Relaxed structures from a DFT study of interstitial H near the interface of GeO2 on Ge(111)

They can include metastable forms and reference structures, such as a clean host or a free molecule. Learned potentials proposed many of the starting structures, and made any amorphous part.

A periodic cell (Ge119H5O64, net moment 1 μB), relaxed in r2SCAN:
188
Lattice="12.0419 0 0 -2.007 10.4286 0 0.332 0.7601 27.855" pbc="T T T"
Ge 4.215 0.215 0.791
Ge 6.195 3.691 0.803
Ge 2.101 3.626 0.934
Ge 4.114 7.23 0.853
Ge 11.926 0.306 0.986
Ge -0.009 7.16 0.964
Ge 10.105 3.758 1.131
Ge 8.144 0.243 1.178
Ge 8.181 7.282 1.197
Ge 0.034 9.563 1.474
Ge 4.163 2.532 1.625
Ge 2.097 6.027 1.58
Ge 6.103 6.038 1.603
Ge 0.076 2.582 1.83
Ge 4.094 9.473 1.794
Ge 8.1 2.582 1.855
Ge 10.111 6.04 1.973
Ge 8.09 9.534 2.047
Ge 0.084 9.538 4.048
Ge 4.138 2.541 4.118
Ge 2.091 6.027 4.079
Ge 6.111 6.021 4.106
Ge 4.106 9.505 4.235
Ge 0.102 2.567 4.264
Ge 8.106 2.588 4.291
Ge 10.129 6.03 4.381
Ge 8.12 9.518 4.434
Ge 4.091 4.869 4.932
Ge 2.12 1.392 4.99
Ge 6.1 1.397 5.045
Ge 2.061 8.342 4.955
Ge 10.12 1.439 5.104
Ge 0.131 4.88 5.06
Ge 8.066 4.903 5.09
Ge 6.079 8.303 5.061
Ge 10.169 8.375 5.1
Ge 4.091 4.867 7.403
Ge 2.081 8.339 7.445
Ge 2.118 1.392 7.471
Ge 6.113 1.407 7.492
Ge 10.127 1.431 7.535
Ge 0.126 4.868 7.502
Ge 8.076 4.9 7.537
Ge 6.087 8.319 7.51
Ge 10.148 8.365 7.561
Ge 4.115 0.23 8.282
Ge 0.092 0.269 8.335
Ge 2.125 3.708 8.32
Ge 6.053 3.726 8.313
Ge 10.112 3.763 8.291
Ge 0.103 7.169 8.328
Ge 4.068 7.153 8.296
Ge 6.108 10.653 8.285
Ge 8.097 7.21 8.37
Ge 10.102 3.78 10.726
Ge 2.139 10.653 10.733
Ge 6.123 10.655 10.732
Ge 2.137 3.721 10.798
Ge 6.042 3.724 10.772
Ge 4.086 7.136 10.767
Ge 0.107 7.156 10.771
Ge 8.076 7.21 10.848
Ge 10.128 10.719 10.794
Ge 8.076 2.572 11.44
Ge 0.064 2.646 11.537
Ge 0.111 9.499 11.454
Ge 4.13 9.453 11.53
Ge 10.104 6.071 11.62
Ge 8.121 9.547 11.638
Ge 4.091 2.494 11.69
Ge 2.092 6.023 11.701
Ge 6.054 6.006 11.705
H 0.595 0.694 13.605
Ge 8.075 2.596 13.841
Ge 0.199 9.364 13.85
Ge 0.034 2.756 13.984
Ge 4.234 9.419 13.968
Ge 10.035 6.063 14.078
Ge 8.172 9.578 14.115
Ge 4.064 2.393 14.207
Ge 6.019 5.934 14.217
Ge 2.065 6.039 14.21
Ge 1.83 1.197 14.692
Ge 6.233 1.265 14.745
Ge 10.071 1.548 14.684
Ge 8.079 4.811 14.815
Ge 2.19 8.42 14.817
Ge 10.208 8.392 14.775
Ge 6.225 8.297 14.894
Ge 3.952 4.694 15.039
Ge -0.023 5.018 14.989
O 6.858 0.741 16.344
O 1.039 0.998 16.296
H 8.264 4.639 16.318
O 9.849 2.096 16.371
O 10.565 8.515 16.542
O 1.973 8.941 16.536
O 6.534 8.314 16.673
O 3.781 4.355 16.782
O 4.053 7.306 17.252
Ge -1.362 10.067 17.338
Ge 0.222 5.268 17.436
O 6.284 5.646 17.669
O 1.512 6.429 17.661
Ge 5.693 7.288 17.812
Ge 2.478 7.841 17.806
Ge 6.971 1.283 17.985
Ge 10.135 1.45 17.953
O 6.325 2.906 17.973
O 9.079 10.412 17.971
O 1.144 3.875 18.058
Ge 2.885 3.862 18.183
O 10.95 5.859 18.432
O 3.235 2.167 18.475
O -0.123 9.998 18.569
O 8.567 1.172 18.672
O 10.985 2.712 18.806
Ge 6.809 4.381 18.752
O 8.545 4.415 18.887
O 4.002 10.57 18.854
O 8.597 7.225 19.314
Ge 9.542 5.748 19.437
Ge 2.455 0.961 19.481
O 3.464 4.852 19.52
O 5.836 7.807 19.468
O 2.482 8.368 19.459
Ge 3.08 9.871 20.132
Ge 7.367 7.956 20.325
O 1.106 1.502 20.429
Ge 11.765 2.55 20.364
O 6.147 4.393 20.372
O 7.672 9.661 20.393
O 1.708 10.856 20.563
Ge 4.49 4.607 20.902
O 0.292 4.076 20.965
O 9.937 5.547 21.114
O 10.464 1.917 21.352
O 4.047 9.629 21.549
O 0.436 6.755 21.675
Ge 7.909 10.738 21.737
O 3.962 3.244 21.864
Ge -0.557 5.301 21.899
O 4.521 6.034 21.9
O 7.234 7.119 21.861
O 0.224 9.538 22.582
O 9.252 10.004 22.591
O 6.418 10.83 22.626
Ge 5.866 6.642 22.843
Ge 0.807 7.918 22.907
Ge 3.893 9.042 23.187
H 11.268 4.91 23.338
O 2.504 7.982 23.273
O 2.067 1.839 23.396
H 8.587 0.681 23.539
Ge 3.382 2.987 23.485
O 5.248 8.049 23.666
O 6.341 5.405 24.024
Ge 0.04 10.613 23.954
O 2.769 4.478 24.173
O -0.118 7.459 24.326
Ge 9.174 9.797 24.303
O 3.98 10.34 24.362
O 8.747 8.134 24.525
O 4.633 2.41 24.579
O -1.337 10.274 24.95
O 7.975 10.885 24.962
O 1.297 10.329 25.14
Ge 4.793 0.797 25.276
O 9.952 3.113 25.742
Ge 2.919 5.075 25.806
Ge 6.164 5.477 25.775
Ge 0.414 6.774 25.823
O -0.138 5.117 25.907
O 9.222 5.781 25.867
O 2.147 6.637 25.936
Ge 8.486 7.342 26.039
O 4.516 5.527 26.303
O 6.783 7.033 26.294
Ge 10.114 1.487 26.365
Ge 10.341 4.615 26.568
O 6.843 4.27 26.87
O 5.187 0.936 26.956
O 2.348 3.969 27.03
O -0.162 7.8 27.093
O 11.662 1.348 27.169
H 4.429 8.155 27.193
O 8.698 1.004 27.261
O 8.93 8.411 27.332

A periodic cell (Ge119H5O64, charge +1), relaxed in r2SCAN:
188
Lattice="12.0419 0 0 -2.007 10.4286 0 0.332 0.7601 27.855" pbc="T T T"
Ge 4.211 0.225 0.787
Ge 6.196 3.704 0.829
Ge 4.116 7.246 0.849
Ge 2.095 3.642 0.924
Ge 11.921 0.329 0.964
Ge -0.004 7.182 0.956
Ge 10.099 3.782 1.123
Ge 8.147 0.262 1.158
Ge 8.181 7.305 1.19
Ge 0.027 9.586 1.461
Ge 4.155 2.548 1.619
Ge 2.098 6.044 1.568
Ge 6.105 6.06 1.604
Ge 0.068 2.605 1.816
Ge 4.098 9.493 1.781
Ge 8.106 2.597 1.855
Ge 10.113 6.066 1.957
Ge 8.09 9.559 2.034
Ge 0.08 9.571 4.032
Ge 4.133 2.571 4.112
Ge 2.09 6.05 4.065
Ge 6.113 6.054 4.107
Ge 4.109 9.535 4.221
Ge 0.096 2.601 4.253
Ge 8.108 2.617 4.287
Ge 10.13 6.066 4.363
Ge 8.12 9.553 4.422
Ge 4.092 4.902 4.926
Ge 2.059 8.368 4.922
Ge 2.112 1.426 4.976
Ge 6.099 1.427 5.03
Ge 10.12 1.472 5.098
Ge 0.124 4.917 5.051
Ge 8.075 4.936 5.078
Ge 6.081 8.34 5.054
Ge 10.169 8.409 5.082
Ge 4.091 4.913 7.401
Ge 2.077 8.367 7.403
Ge 2.105 1.434 7.456
Ge 6.111 1.444 7.477
Ge 10.124 1.475 7.528
Ge 0.113 4.919 7.497
Ge 8.091 4.944 7.524
Ge 6.089 8.367 7.505
Ge 10.149 8.408 7.543
Ge 4.105 0.251 8.222
Ge 8.114 0.273 8.283
Ge 12.124 0.306 8.323
Ge 2.111 3.759 8.294
Ge 6.069 3.771 8.278
Ge 10.114 3.798 8.307
Ge 0.103 7.225 8.328
Ge 4.065 7.208 8.283
Ge 8.102 7.258 8.354
Ge 6.081 3.786 10.728
Ge 2.122 10.663 10.655
Ge 6.128 10.718 10.732
Ge 12.116 0.32 10.78
Ge 2.104 3.789 10.767
Ge 10.109 3.813 10.753
Ge 0.101 7.231 10.781
Ge 4.08 7.219 10.759
Ge 8.097 7.267 10.831
Ge 4.094 2.537 11.443
Ge 8.076 2.622 11.488
Ge 4.126 9.544 11.525
Ge 0.097 9.577 11.489
Ge 0.075 2.662 11.552
Ge 6.06 6.074 11.636
Ge 10.115 6.116 11.615
Ge 2.093 6.091 11.685
Ge 8.101 9.592 11.67
H 4.118 2.381 13.011
Ge 8.05 2.691 13.904
Ge 0.116 9.593 13.905
Ge 0.054 2.716 13.991
Ge 4.134 9.567 13.969
Ge 6.094 6.083 14.134
Ge 10.09 6.13 14.069
Ge 1.995 6.158 14.199
Ge 8.107 9.619 14.168
Ge 10.049 1.592 14.738
Ge 8.114 4.928 14.823
Ge 10.18 8.47 14.795
Ge 2.111 8.562 14.822
Ge 1.84 1.353 14.939
Ge 4.004 4.929 14.862
Ge 6.108 8.401 14.932
Ge 6.266 1.363 14.98
Ge -0.018 4.96 14.969
Ge 4.031 2.562 15.24
H 8.248 4.807 16.334
O 7.129 0.734 16.418
O 9.913 2.142 16.431
O 1.001 1.034 16.486
O 2.26 9.096 16.546
O 3.765 3.946 16.639
O 10.525 8.541 16.562
O 6.305 8.236 16.716
O 1.127 6.811 17.309
O 3.891 6.925 17.344
Ge 0.205 5.322 17.404
Ge -1.409 10.041 17.441
O 6.215 5.485 17.66
Ge 5.565 7.105 17.829
Ge 2.435 7.837 17.759
Ge 10.193 1.498 18.017
Ge 7.066 1.204 18.091
O 6.267 2.766 18.103
O 9.031 10.391 18.053
Ge 2.961 3.766 18.235
O 1.281 4.162 18.194
O 10.919 5.819 18.421
O 3.133 2.05 18.458
O -0.162 9.899 18.66
O 8.647 1.28 18.805
O 11.172 2.708 18.81
Ge 6.815 4.279 18.783
O 8.554 4.337 18.803
O 4.125 10.399 18.858
O 8.533 7.126 19.307
Ge 9.516 5.673 19.42
O 2.467 8.297 19.432
O 3.706 4.753 19.461
O 5.759 7.628 19.477
Ge 2.449 0.856 19.558
Ge 3.128 9.767 20.128
Ge 7.297 7.855 20.316
Ge 11.8 2.501 20.439
O 6.267 4.346 20.445
O 7.549 9.567 20.363
O 1.154 1.46 20.532
O 1.792 10.809 20.547
Ge 4.596 4.532 20.952
O 0.299 4.002 21.112
O 9.904 5.426 21.087
O 10.419 1.829 21.266
O 4.084 9.503 21.541
O 0.357 6.728 21.67
Ge 7.845 10.66 21.685
O 3.972 3.182 21.863
Ge -0.611 5.266 21.938
O 4.543 5.964 21.928
O 7.218 7.079 21.883
O 9.195 9.945 22.543
O 0.218 9.527 22.555
O 6.372 10.804 22.596
Ge 5.869 6.601 22.887
Ge 0.768 7.896 22.89
O 2.473 7.925 23.226
Ge 3.87 8.976 23.198
O 2.057 1.819 23.396
H 11.163 4.94 23.383
H 8.56 0.705 23.488
Ge 3.378 2.957 23.493
O 5.213 7.986 23.712
Ge 0.021 10.588 23.941
O 6.359 5.369 24.059
O 2.782 4.46 24.164
O -0.142 7.465 24.324
Ge 9.129 9.793 24.264
O 3.942 10.296 24.343
O 8.672 8.143 24.518
O 4.626 2.373 24.582
O -1.374 10.251 24.904
O 7.967 10.926 24.914
O 1.267 10.296 25.135
Ge 4.768 0.756 25.274
O 9.949 3.135 25.73
Ge 2.914 5.07 25.796
Ge 6.163 5.461 25.806
Ge 0.416 6.787 25.816
O -0.141 5.133 25.912
O 9.221 5.803 25.853
O 2.151 6.639 25.9
Ge 8.464 7.353 26.04
Ge 10.117 1.504 26.337
O 4.509 5.502 26.316
O 6.769 7.022 26.324
Ge 10.332 4.634 26.562
O 6.851 4.265 26.901
O 5.172 0.896 26.95
O 2.327 3.977 27.024
O 11.666 1.358 27.143
O -0.142 7.827 27.082
O 8.708 1.014 27.243
H 4.435 8.165 27.188
O 8.922 8.428 27.322

A periodic cell (Ge119H5O64, charge +1), relaxed in r2SCAN:
188
Lattice="12.0419 0 0 -2.007 10.4286 0 0.332 0.7601 27.855" pbc="T T T"
Ge 4.214 0.21 0.786
Ge 6.197 3.687 0.824
Ge 2.098 3.624 0.932
Ge 4.116 7.228 0.851
Ge 11.922 0.308 0.974
Ge -0.007 7.161 0.964
Ge 10.102 3.761 1.127
Ge 8.146 0.242 1.168
Ge 8.183 7.286 1.197
Ge 0.03 9.565 1.465
Ge 4.159 2.529 1.623
Ge 2.099 6.025 1.571
Ge 6.105 6.04 1.603
Ge 0.071 2.584 1.821
Ge 4.096 9.472 1.786
Ge 8.105 2.579 1.855
Ge 10.112 6.042 1.966
Ge 8.09 9.537 2.043
Ge 0.079 9.54 4.038
Ge 4.134 2.541 4.114
Ge 2.09 6.023 4.068
Ge 6.112 6.026 4.105
Ge 4.107 9.505 4.227
Ge 0.097 2.572 4.256
Ge 8.107 2.591 4.288
Ge 10.128 6.037 4.372
Ge 8.119 9.524 4.43
Ge 4.092 4.872 4.925
Ge 2.058 8.339 4.932
Ge 2.113 1.396 4.978
Ge 6.1 1.398 5.033
Ge 10.118 1.444 5.098
Ge 0.126 4.886 5.051
Ge 8.07 4.907 5.081
Ge 6.079 8.308 5.058
Ge 10.166 8.379 5.092
Ge 4.091 4.878 7.398
Ge 2.075 8.324 7.415
Ge 2.103 1.395 7.458
Ge 6.116 1.407 7.481
Ge 10.12 1.442 7.527
Ge 0.111 4.885 7.494
Ge 8.091 4.912 7.527
Ge 6.087 8.325 7.508
Ge 10.143 8.367 7.553
Ge 2.1 10.646 8.223
Ge 8.116 0.231 8.283
Ge 12.118 0.27 8.317
Ge 2.113 3.72 8.289
Ge 6.066 3.735 8.278
Ge 10.114 3.766 8.305
Ge 0.098 7.184 8.337
Ge 4.066 7.164 8.291
Ge 8.095 7.218 8.374
Ge 6.107 3.769 10.739
Ge 10.11 3.785 10.747
Ge 2.127 10.59 10.665
Ge 6.131 10.667 10.729
Ge 2.075 3.77 10.77
Ge 0.096 7.175 10.788
Ge 4.079 7.157 10.765
Ge 10.103 10.711 10.768
Ge 8.083 7.216 10.855
Ge 4.092 2.507 11.339
Ge 8.091 2.572 11.47
Ge 0.082 9.525 11.47
Ge 4.138 9.478 11.53
Ge 0.062 2.619 11.552
Ge 10.105 6.076 11.645
Ge 6.048 6.035 11.707
Ge 2.09 6.057 11.721
Ge 8.108 9.547 11.671
H 4.123 2.279 13.019
Ge 8.084 2.634 13.877
Ge 0.104 9.521 13.873
Ge 0.062 2.679 13.987
Ge 4.161 9.457 13.969
Ge 10.074 6.072 14.105
Ge 6.047 5.98 14.221
Ge 2.003 6.097 14.233
Ge 8.123 9.568 14.163
Ge 10.068 1.54 14.722
Ge 4.084 2.444 14.759
Ge 8.099 4.851 14.845
Ge 10.188 8.421 14.809
Ge 2.096 8.512 14.816
Ge 1.86 1.298 14.854
Ge 6.298 1.277 14.863
Ge 6.146 8.325 14.932
Ge -0.022 4.919 14.99
Ge 3.951 4.848 15.08
H 8.259 4.678 16.349
O 7.035 0.723 16.39
O 9.907 2.12 16.403
O 1.12 1.06 16.463
O 2.135 9.082 16.531
O 10.595 8.564 16.558
O 6.397 8.268 16.714
O 3.713 4.191 16.754
O 1.239 6.692 17.344
O 3.948 7.096 17.301
Ge 0.193 5.288 17.431
Ge -1.348 10.081 17.416
O 6.226 5.554 17.673
Ge 5.604 7.185 17.841
Ge 2.431 7.863 17.765
Ge 10.173 1.481 17.995
O 6.286 2.82 18.044
O 9.075 10.412 17.996
Ge 7.023 1.232 18.052
O 1.191 4.083 18.248
Ge 2.912 3.859 18.267
O 10.888 5.86 18.383
O 3.186 2.156 18.535
O 8.616 1.228 18.747
O -0.123 9.964 18.656
O 11.087 2.714 18.822
Ge 6.797 4.318 18.776
O 8.536 4.363 18.841
O 4.069 10.458 18.851
O 8.527 7.16 19.299
Ge 9.508 5.708 19.418
O 2.442 8.334 19.434
O 3.587 4.87 19.526
O 5.771 7.709 19.49
Ge 2.46 0.932 19.563
Ge 3.101 9.806 20.132
Ge 7.315 7.901 20.325
Ge 11.774 2.526 20.429
O 6.202 4.364 20.421
O 7.607 9.608 20.369
O 1.119 1.478 20.514
O 1.77 10.84 20.579
Ge 4.545 4.586 20.956
O 0.279 4.03 21.091
O 9.911 5.492 21.087
O 10.418 1.864 21.311
O 4.07 9.522 21.536
O 0.386 6.741 21.683
Ge 7.865 10.687 21.71
O 3.952 3.221 21.87
Ge -0.61 5.293 21.936
O 7.228 7.111 21.885
O 4.542 6.005 21.954
O 0.221 9.532 22.577
O 9.213 9.964 22.564
O 6.379 10.792 22.607
Ge 5.88 6.634 22.893
Ge 0.785 7.906 22.908
Ge 3.88 9.002 23.196
O 2.485 7.949 23.264
O 2.054 1.827 23.403
H 11.157 4.958 23.377
H 8.551 0.677 23.508
Ge 3.369 2.973 23.496
O 5.231 8.025 23.716
Ge 0.025 10.599 23.956
O 6.375 5.397 24.061
O 2.766 4.471 24.175
O -0.131 7.461 24.336
Ge 9.143 9.789 24.281
O 3.947 10.331 24.335
O 8.695 8.134 24.527
O 4.618 2.398 24.592
O -1.365 10.255 24.928
O 7.965 10.904 24.934
O 1.272 10.316 25.152
Ge 4.773 0.779 25.275
O 9.946 3.119 25.741
Ge 2.918 5.069 25.808
Ge 6.168 5.465 25.806
Ge 0.416 6.775 25.826
O -0.137 5.118 25.916
O 9.224 5.79 25.865
O 2.15 6.634 25.938
Ge 8.476 7.345 26.048
Ge 10.113 1.489 26.349
O 4.515 5.507 26.316
O 6.78 7.02 26.338
Ge 10.337 4.619 26.566
O 6.85 4.258 26.896
O 5.183 0.907 26.954
O 2.341 3.964 27.031
O -0.156 7.804 27.096
O 11.661 1.346 27.158
H 4.433 8.15 27.191
O 8.704 0.998 27.255
O 8.932 8.416 27.335

A periodic cell (Ge119H5O64, net moment 1 μB), relaxed in r2SCAN:
188
Lattice="12.0419 0 0 -2.007 10.4286 0 0.332 0.7601 27.855" pbc="T T T"
Ge 4.207 0.208 0.789
Ge 6.186 3.686 0.807
Ge 2.092 3.621 0.935
Ge 4.101 7.226 0.856
Ge 11.915 0.301 0.985
Ge -0.021 7.154 0.969
Ge 10.096 3.753 1.133
Ge 8.134 0.237 1.175
Ge 8.171 7.28 1.2
Ge 0.024 9.558 1.474
Ge 4.153 2.526 1.625
Ge 2.085 6.022 1.583
Ge 6.092 6.035 1.602
Ge 0.067 2.577 1.829
Ge 4.084 9.468 1.797
Ge 8.09 2.576 1.853
Ge 10.098 6.034 1.976
Ge 8.079 9.531 2.049
Ge 4.125 2.535 4.117
Ge 2.075 6.021 4.082
Ge 6.098 6.019 4.104
Ge 0.07 9.534 4.05
Ge 4.093 9.5 4.238
Ge 0.089 2.561 4.264
Ge 8.091 2.583 4.289
Ge 10.111 6.026 4.384
Ge 8.106 9.515 4.436
Ge 4.079 4.866 4.926
Ge 2.108 1.389 4.993
Ge 6.087 1.392 5.045
Ge 2.047 8.336 4.958
Ge 10.105 1.437 5.103
Ge 0.112 4.874 5.06
Ge 8.047 4.897 5.093
Ge 6.066 8.299 5.064
Ge 10.154 8.37 5.1
Ge 4.082 4.867 7.394
Ge 2.067 8.334 7.449
Ge 2.102 1.39 7.475
Ge 6.101 1.406 7.492
Ge 10.106 1.431 7.532
Ge 0.101 4.867 7.502
Ge 8.058 4.896 7.544
Ge 6.073 8.315 7.514
Ge 10.133 8.36 7.56
Ge 4.106 0.228 8.277
Ge 12.111 0.266 8.322
Ge 2.113 3.717 8.303
Ge 6.029 3.719 8.327
Ge 10.089 3.757 8.305
Ge 4.055 7.149 8.3
Ge 0.086 7.165 8.335
Ge 6.093 10.649 8.29
Ge 8.082 7.205 8.376
Ge 10.047 3.753 10.741
Ge 2.144 10.593 10.722
Ge 6.12 10.645 10.737
Ge 5.975 3.7 10.79
Ge 2.085 3.778 10.771
Ge 0.065 7.135 10.779
Ge 4.08 7.129 10.773
Ge 10.119 10.718 10.77
Ge 8.063 7.201 10.853
Ge 0.092 9.478 11.437
Ge 8.021 2.547 11.453
Ge 0.041 2.647 11.525
Ge 4.138 9.438 11.536
Ge 10.078 6.044 11.633
Ge 8.122 9.543 11.643
Ge 6.042 5.988 11.705
Ge 2.075 6.053 11.712
Ge 3.802 2.319 11.874
H 2.407 1.61 12.363
Ge 0.109 9.496 13.835
Ge 8.099 2.598 13.85
Ge 0.091 2.658 13.962
Ge 4.171 9.427 13.979
Ge 10.065 6.051 14.097
Ge 8.139 9.552 14.127
Ge 6.031 5.95 14.218
Ge 2.033 6.057 14.222
Ge 4.125 2.428 14.376
Ge 10.094 1.526 14.678
Ge 1.936 1.298 14.79
Ge 6.275 1.276 14.787
Ge 8.089 4.818 14.821
Ge 10.201 8.405 14.785
Ge 2.085 8.474 14.8
Ge 6.172 8.305 14.902
Ge -0.015 4.908 14.961
Ge 3.961 4.759 15.073
H 8.255 4.635 16.325
O 6.938 0.729 16.361
O 1.189 1.058 16.416
O 9.906 2.106 16.363
O 10.609 8.563 16.537
O 1.993 9.009 16.527
O 6.503 8.295 16.677
O 3.765 4.374 16.807
O 4.024 7.275 17.25
Ge 0.215 5.24 17.413
Ge -1.309 10.097 17.365
O 1.42 6.507 17.494
O 6.264 5.622 17.674
Ge 5.666 7.263 17.815
Ge 2.451 7.855 17.768
Ge 7.005 1.265 18.006
Ge 10.17 1.468 17.952
O 6.32 2.874 18.003
O 9.117 10.431 17.967
O 1.168 3.929 18.142
Ge 2.906 3.866 18.221
O 10.934 5.853 18.39
O 3.259 2.175 18.517
O -0.107 9.979 18.631
O 8.607 1.195 18.685
O 11.02 2.727 18.811
Ge 6.806 4.364 18.757
O 8.543 4.397 18.869
O 4.053 10.526 18.861
O 8.58 7.202 19.298
Ge 9.54 5.734 19.412
O 2.462 8.355 19.432
Ge 2.482 0.957 19.514
O 3.49 4.874 19.541
O 5.821 7.781 19.471
Ge 3.098 9.838 20.123
Ge 7.36 7.939 20.315
Ge 11.785 2.551 20.377
O 6.165 4.393 20.386
O 7.673 9.643 20.373
O 1.135 1.514 20.455
O 1.752 10.851 20.576
Ge 4.51 4.61 20.924
O 0.297 4.068 21.011
O 9.937 5.538 21.088
O 10.473 1.899 21.337
O 4.062 9.559 21.535
O 0.425 6.755 21.682
Ge 7.91 10.722 21.715
O 3.97 3.243 21.875
Ge -0.574 5.304 21.907
O 4.533 6.033 21.925
O 7.237 7.13 21.867
O 0.225 9.538 22.584
O 9.243 9.984 22.582
O 6.416 10.823 22.6
Ge 5.879 6.649 22.86
Ge 0.801 7.916 22.915
Ge 3.89 9.025 23.189
H 11.22 4.935 23.346
O 2.497 7.973 23.288
O 2.066 1.838 23.397
H 8.585 0.684 23.51
Ge 3.379 2.987 23.491
O 5.246 8.045 23.69
O 6.362 5.41 24.035
Ge 0.035 10.612 23.956
O 2.762 4.479 24.175
O -0.126 7.46 24.333
Ge 9.163 9.794 24.295
O 3.964 10.348 24.338
O 8.735 8.133 24.53
O 4.623 2.412 24.594
O -1.349 10.275 24.942
O 7.966 10.888 24.95
O 1.286 10.329 25.149
Ge 4.785 0.793 25.276
O 9.94 3.11 25.745
Ge 2.915 5.075 25.808
Ge 6.163 5.477 25.783
Ge 0.405 6.769 25.827
O -0.146 5.111 25.908
O 9.218 5.781 25.87
O 2.139 6.635 25.945
Ge 8.481 7.343 26.045
O 4.512 5.529 26.299
O 6.78 7.031 26.309
Ge 10.105 1.481 26.36
Ge 10.333 4.611 26.57
O 6.837 4.266 26.875
O 5.187 0.917 26.956
O 2.346 3.966 27.03
O -0.175 7.791 27.098
O 11.652 1.34 27.167
H 4.413 8.151 27.196
O 8.691 0.991 27.258
O 8.927 8.412 27.337

A periodic cell (Ge119H5O64, net moment 1 μB), relaxed in r2SCAN:
188
Lattice="12.0419 0 0 -2.007 10.4286 0 0.332 0.7601 27.855" pbc="T T T"
Ge 4.229 0.237 0.786
Ge 6.213 3.707 0.815
Ge 4.136 7.254 0.839
Ge 2.112 3.645 0.944
Ge 0.014 7.19 0.942
Ge 11.948 0.342 0.957
Ge 8.165 0.272 1.147
Ge 10.114 3.786 1.122
Ge 8.196 7.312 1.177
Ge 0.05 9.599 1.445
Ge 4.178 2.559 1.627
Ge 2.117 6.054 1.561
Ge 6.123 6.066 1.597
Ge 0.082 2.615 1.826
Ge 4.118 9.504 1.77
Ge 8.12 2.606 1.852
Ge 10.131 6.077 1.945
Ge 8.111 9.572 2.014
Ge 0.111 9.605 4.007
Ge 4.161 2.601 4.117
Ge 2.114 6.076 4.057
Ge 6.137 6.081 4.102
Ge 4.137 9.564 4.206
Ge 0.115 2.63 4.257
Ge 8.131 2.645 4.281
Ge 10.155 6.097 4.351
Ge 8.145 9.586 4.4
Ge 4.116 4.934 4.929
Ge 2.086 8.4 4.899
Ge 2.135 1.457 4.969
Ge 6.128 1.454 5.027
Ge 0.148 4.949 5.049
Ge 6.109 8.375 5.038
Ge 10.2 8.452 5.043
Ge 10.14 1.5 5.098
Ge 8.102 4.966 5.072
Ge 2.132 1.482 7.446
Ge 4.121 4.959 7.404
Ge 2.108 8.413 7.372
Ge 6.142 1.486 7.469
Ge 10.147 1.517 7.529
Ge 0.14 4.965 7.494
Ge 8.125 4.988 7.517
Ge 6.122 8.42 7.485
Ge 10.188 8.472 7.489
Ge 4.132 0.292 8.197
Ge 8.139 0.319 8.295
Ge 0.111 0.356 8.319
Ge 2.137 3.804 8.297
Ge 6.104 3.813 8.274
Ge 10.143 3.84 8.314
Ge 0.125 7.287 8.286
Ge 4.098 7.267 8.261
Ge 8.156 7.324 8.295
Ge 4.155 0.313 10.62
Ge 6.122 3.855 10.72
Ge 0.122 7.321 10.726
Ge 4.119 7.29 10.727
Ge 8.166 7.363 10.749
Ge 8.154 0.349 10.752
Ge 12.147 0.392 10.781
Ge 2.129 3.861 10.769
Ge 10.142 3.866 10.765
Ge 4.127 2.618 11.441
Ge 8.104 2.683 11.515
Ge 6.156 6.182 11.525
Ge 4.128 9.61 11.527
Ge 0.134 9.656 11.476
Ge 0.112 2.722 11.581
Ge 2.1 6.192 11.613
Ge 10.153 6.189 11.565
Ge 8.138 9.658 11.669
H 4.155 2.331 12.966
Ge 8.053 2.739 13.945
Ge 0.168 9.678 13.898
Ge 0.115 2.752 14.035
Ge 6.164 6.158 13.976
Ge 10.156 6.195 14.013
Ge 4.115 9.663 13.983
Ge 4.137 4.828 14.138
Ge 2.129 6.189 14.091
Ge 8.128 9.669 14.181
Ge 10.077 1.651 14.757
Ge 8.158 5.019 14.764
Ge 10.23 8.528 14.757
Ge 2.124 8.562 14.821
Ge 0.092 5.062 14.866
Ge 6.088 8.445 14.875
Ge 1.948 1.43 15.012
Ge 6.215 1.456 15.043
Ge 4.048 2.799 15.51
H 8.219 4.978 16.285
O 7.11 0.688 16.413
O 1.09 1.015 16.537
O 9.931 2.146 16.472
O 10.632 8.529 16.517
O 2.103 8.981 16.582
O 6.223 8.213 16.656
O 3.783 3.817 16.963
Ge 0.17 5.345 17.302
O 3.802 6.895 17.362
Ge -1.368 10.008 17.44
O 6.195 5.495 17.645
Ge 5.488 7.09 17.775
Ge 2.364 7.786 17.845
O 0.968 6.784 17.876
O 9.014 10.295 17.939
Ge 10.19 1.405 18.019
O 6.306 2.762 17.994
O 1.092 4.012 18.006
O 10.595 5.545 17.958
Ge 7.063 1.189 18.076
Ge 2.75 3.672 18.358
O 8.639 1.169 18.799
O 2.947 2.003 18.776
Ge 6.706 4.263 18.773
O -0.243 9.822 18.77
O 11.151 2.535 18.927
O 4.008 10.521 18.895
O 8.424 4.288 19.006
O 8.501 7.13 19.197
Ge 9.475 5.663 19.273
O 5.722 7.659 19.413
O 2.521 8.308 19.492
O 3.309 4.775 19.605
Ge 2.317 0.728 19.775
Ge 7.271 7.815 20.241
Ge 3.109 9.794 20.177
O 6.007 4.265 20.373
O 7.551 9.521 20.396
Ge 11.707 2.366 20.573
O 1.712 10.699 20.706
O 0.976 1.226 20.759
O 10.076 5.605 20.89
Ge 4.379 4.52 20.955
O 0.281 3.887 21.148
O 10.287 1.796 21.416
O 4.123 9.544 21.557
O 0.545 6.635 21.69
O 7.18 6.959 21.774
Ge 7.801 10.577 21.754
O 3.851 3.14 21.89
Ge -0.562 5.261 21.865
O 4.463 5.928 21.972
O 0.192 9.444 22.588
O 9.202 9.903 22.566
O 6.349 10.628 22.711
Ge 5.856 6.543 22.84
Ge 0.845 7.843 22.901
Ge 3.946 8.986 23.203
H 11.049 4.985 23.282
O 2.533 7.957 23.275
O 2.008 1.745 23.483
Ge 3.315 2.9 23.526
H 6.546 10.977 23.594
O 5.273 7.956 23.68
O 6.378 5.338 24.033
Ge 0.026 10.5 23.98
O 2.725 4.405 24.197
O -0.095 7.39 24.311
Ge 9.144 9.74 24.283
O 4 10.274 24.391
O 8.641 8.1 24.508
O 4.606 2.329 24.571
O 8.003 10.899 24.927
O -1.355 10.133 24.957
O 1.304 10.227 25.146
Ge 4.786 0.724 25.277
O 9.966 3.123 25.717
Ge 2.913 5.033 25.813
Ge 6.172 5.425 25.779
O 9.247 5.785 25.846
Ge 0.438 6.757 25.827
O -0.114 5.103 25.937
O 2.172 6.61 25.937
Ge 8.461 7.319 26.037
Ge 10.144 1.497 26.332
O 4.521 5.457 26.289
O 6.771 6.98 26.323
Ge 10.349 4.614 26.564
O 6.867 4.242 26.887
O 5.185 0.908 26.95
O 11.697 1.375 27.133
O 2.346 3.945 27.052
O -0.129 7.821 27.069
O 8.728 1.019 27.232
H 4.454 8.17 27.177
O 8.92 8.416 27.3
